Calculated properties

Crystal	Case	Theory	Remark	Solution energy (taking up bixbyite In2O3 and giving off monoclinic HfO2) [eV per In]
a free-standing (001) film of 6 cation layers cut from polar orthorhombic (Pca21) HfO2	polar axis c, 1×2 cell, with 2 × (OH⁻ added on the positive face and H⁺ added on the negative face), doped with 2 In for Hf and 1 O vacancy per 52 Å² cell, dopants in the outermost cation layer at the polarization's positive face	r2SCAN+rVV10	not checked against measurements; includes a lasting rearrangement of the host	-0.018